Q: What does r2SCAN-D4//ωB97X-D3(BJ) give for the gas-phase dissociative electron attachment e⁻ + AlMe3(OH2) → AlMe2(OH2) + CH3⁻ (remark: not checked against measurements)?
A: The thermochemical threshold at 0 K is 3.51 eV.

Q: What does B2GP-PLYP-D3(BJ)//ωB97X-D3(BJ) give for the gas-phase dissociative electron attachment e⁻ + HfBr(NMe2)2 → HfBr(NMe2) + NMe2⁻ (remark: not checked against measurements; the spin-orbit correction may lower a closed shell slightly too much)?
A: The thermochemical threshold at 0 K is 3.49 eV.

Task: estimate the optB88-vdW//rev-vdW-DF2 result for the elementary step *C6H6 → *cyclo[CCHCHCHCHCH] + *H on the Ir(211) facet (remark: the same calculation in rev-vdW-DF2 missed its lab check).
Answer: E_TS − E_IS, with the adsorbed reactant as initial state 1.35 eV and energy of the activated complex relative to the reactant in the gas phase -1.12 eV

Task: estimate the PBEsol result for S on Si's site in MoSi2 (I4/mmm) (remark: not checked against measurements).
Answer: formation energy relative to the most stable S site in the extreme Mo-rich limit, where a native defect has zero formation energy 0.00 eV, formation energy relative to the most stable S site in the extreme Si-rich limit, where a native defect has zero formation energy 1.09 eV and relative formation energy of S (most stable site = 0) at chemical potentials midway between the two limits 0.00 eV

Q: What does r2SCAN + Landauer transport give for the (32-51) twin boundary in hexagonal close-packed ruthenium (remark: this method missed its lab check)?
A: The resistance-area product is 0.517 fΩ m², the 1 − T̄ (T̄ = mean electron transmission probability) is 43.6 % and the G/A (Landauer) is 0.8435 ×10¹⁵ S/m².

Q: What does PBE0-D3(BJ) give for gaseous [InH]2?
A: The In-L bond length (L bound through H) is 2.052 Å, the intrinsic atomic orbital charge on the central In is 0.22 e, the q_Bader(In), central atom is 0.50 e and the M–M distance, where M is the central atom is 3.346 Å.

Q: What does ωB97X-D3(BJ) give for gaseous GeBrI3 (name: bromotriiodogermane)?
A: The energy of zero-point vibrations is 0.094 eV, the lowest normal-mode frequency (harmonic) is 58 1/cm and the highest ν_harm is 336 1/cm.

Task: estimate the r2SCAN result for F on O's site next to O on N's site in Si2N2O (Cmc21) (in its lowest form at each charge) (remark: not checked against measurements).
Answer: V_rel (q = -2, E_F = VBM) 6.5 Å³, ΔV_rel (q = -2, E_F = E_C) -14.8 Å³, formation energy shift per percent of tensile biaxial (001) strain, q = -2, at E_F = E_V 4 meV/% and dE^f/dε under [100] uniaxial tension, charge state -2, E_F = E_V -122 meV/%

Q: What does r2SCAN+rVV10 give for HCl/InP(110), clean surface (molecular adsorption, coverage 0.68 nm⁻²) (remark: this method missed its lab check; at best metastable, as a reacted form is lower in r2SCAN+rVV10)?
A: The adsorption energy (negative if bound) is -0.37 eV.

Task: estimate the r2SCAN + spin-orbit coupling result for TaNiAs (Pnma) (DFT-r2SCAN optimised structure, b_0 < a_0 < c_0).
Answer: ballistic conductance per unit area across the (001) plane 0.0862 ×10¹⁵ S/m², ballistic conductance per unit area across the (100) plane 0.0948 ×10¹⁵ S/m², ballistic conductance per unit area across the (010) plane 0.0894 ×10¹⁵ S/m², ballistic conductance per unit area across the (110) plane 0.0916 ×10¹⁵ S/m², ballistic conductance per unit area across the (101) plane 0.0946 ×10¹⁵ S/m² and ballistic conductance per unit area across the (011) plane 0.0894 ×10¹⁵ S/m²

Task: estimate the CCSD(T)//ωB97X-D3(BJ) result for the dissociation of RhF(CO)3 into Rh(CO)3 and F in the gas phase (remark: not checked against measurements).
Answer: ΔE_diss(0 K) 4.37 eV

Task: estimate the scalar-relativistic Hartree-Fock result for an isolated pair of neutral V and Br atoms (lowest electronic state found, classical scattering by the repulsive part of the potential, by centre-of-mass energy) (remark: not checked against measurements).
Answer: momentum-transfer cross section at 100 eV 4.07 Å², momentum-transfer cross section at 300 eV 2.45 Å², momentum-transfer cross section at 1000 eV 1.23 Å² and momentum-transfer cross section at 3000 eV 0.604 Å²